Simulation summary

Bi3SbSeSTe4, ultrathin sheet / revPBE (remark: doubtful) / electron affinity: 4.22 eV
ordered NbAs1.5P0.5 in C2/m / DFT-PBE / lattice constant a: 9.291 Å / lattice constant b: 3.372 Å / lattice constant c: 13.79 Å / density: 6.845 g/cm³ / mean distance to the nearest neighbour: 2.591 Å / β of the conventional cell: 97.36 °
In2PdAg5Au2 in Pm / DFT-PBE (remark: doubtful: it includes the strain energy of another functional's geometry) / energy of mixing from AuAg3In and AuPd3In in the R3m structure: -19.29 meV/atom
ZrS2, sheet / DFT-PBEsol / ionization energy: 6.37 eV
Mg2Zn in I4/mmm, (101) surface, 6.2 Å film / DFT-PBE / surface energy: 0.80 J/m2
Sc2In2GaN5 in Cm / HSE03 / computed band gap: 2.75 eV
ordered AlSe0.75S0.25 in Cm, neutral Al_S defect, 32 atoms/cell / r2SCAN+D3(BJ) / mean outward shift of the defect site's first shell of neighbours: 0.378 Å / largest shift of a host atom: 0.541 Å
CuPt-ordered Ga2PAs in R3m / RPBE / computed smallest direct gap: 1.003 eV; vs measured: GaP0.5As0.5 (alloy, F-43m): smallest direct gap = 2.04 eV (polycrystal, 1e+17 carriers per cm³, 300 K, electroreflectance)
AlBNP in P3m1, (11-20)-oriented surface, 9.5 Å thin film / HSE06@PBE / electron affinity: 3.08 eV
In5GaAs6 in Pm, Se substituting for As (site 4 of 6), 8.33% Se / DFT-PBE / lattice constant a: 7.543 Å / lattice constant b: 4.345 Å / lattice constant c: 10.63 Å / mean distance from the doped site to its 4 nearest neighbours: 2.771 Å / change in volume per atom: 1.357 %
Si2CGe in R3m / SCAN (remark: doubtful: it includes the strain energy of another functional's geometry) / energy of formation: 0.38 eV/atom
zinc-blende AlP in F-43m, (110)-oriented surface, 7.8 Å thin film / DFT (LDA) / surface energy: 1.07 J/m2
TiGe2O6 in C2, (001)-oriented surface, 5.8 Å thin film / DFT-PBEsol / ionization energy: 7.29 eV
TaNb2N3 in P-6m2, W substituting for Ta, 1 in 4 / WC / density of states within about 0.4 eV of the Fermi level: 0.097 states/eV per atom
VHfO4 in Pmn2_1, Sb_V defect, site fraction 1/4 / DFT (r2SCAN) / substitution energy: 2.77 eV
InSc2N3 in I4/mmm, (110)-oriented surface, 4.6 Å thin film / DFT-PBE / mean distance to the nearest neighbour: 2.176 Å / distance between the film's outermost nuclei: 2.407 Å / shortest distance between two atoms: 2.120 Å
WC-type NbN, (11-20)-oriented surface, 10.3 Å thin film / DFT-PBEsol / surface energy: 3.21 J/m2
Al3NiCo in R3m, Zn_Ni defect, with 25% zinc / DFT-PBEsol (remark: doubtful) / net spin moment of the cell: 3.834 μB
LaYAl2O6 in R32, neutral Al vacancy, 40-atom cell, from the pure elements / DFT-PBE / defect formation energy: 11.50 eV
SrHfSb2Te2 in P4mm, neutral Hf-on-Sb antisite, 24-atom cell / DFT (r2SCAN) (remark: doubtful) / net spin moment of the cell: 0.406 μB / largest spin moment on one atom: 0.091 μB
Ba2ZrTiO6 in P4mm, neutral Ti vacancy, 40-atom cell, from the pure elements / r2SCAN+D3(BJ)-ATM / defect formation energy: 16.95 eV
Ti2CO in R-3m, (11-20)-oriented surface, 9.0 Å thin film / RPBE / work function: 2.69 eV
VTaIn2O8 in Amm2 / DFT-PBEsol / energy of formation: -2.16 eV/atom
zinc-blende GaN in F-43m / PBE0@PBE / computed widest gap near the Fermi level: 3.387 eV / computed gap between filled and empty levels: 3.387 eV; vs measured: band gap = 3.3 eV (zincblende, low temperature)
RhCoCuNi in Pmm2 / DFT-PBE / lattice constant a: 2.612 Å / lattice constant b: 4.202 Å / lattice constant c: 4.449 Å / density: 9.661 g/cm³ / mean distance to the nearest neighbour: 2.533 Å / mean distance from Co to its 12 nearest neighbours: 2.584 Å
PdNi2Pt2 in Cm / rSCAN / density of states within about 0.4 eV of the Fermi level: 1.058 states/eV per atom / spin polarisation near the Fermi level: -58.02 % / largest spin moment on one atom: 0.912 μB
chalcopyrite SnCdAs2, (110)-oriented surface, 4.3 Å thin film / DFT-PBE / electron affinity: 4.15 eV; vs measured: SnCdAs2 (I-42d): electron affinity = 4.9 eV
MgZn3O4, (010) film, about 8 Å thick ({110} on the underlying tetragonal axes) / DFT (LDA) / electron affinity: 6.06 eV
FeAsCl in Pmn2_1, (010)-oriented surface, 22.9 Å thin film / DFT (r2SCAN) (remark: doubtful) / ionization energy: 5.13 eV
VTi3ZrN5 in I4mm / DFT-PBE / density of states within about 0.2 eV of the Fermi level: 0.519 states/eV per atom / spin polarisation near the Fermi level: 12.39 % / largest spin moment on one atom: 0.562 μB
AgCuSc2 in Fm-3m / PW91 / computed band gap: 0.00 eV
Ag4PtIr3 in P-6m2 / DFT-PBE / density of states within about 0.4 eV of the Fermi level: 0.877 states/eV per atom / spin polarisation near the Fermi level: -8.59 % / largest spin moment on one atom: 0.323 μB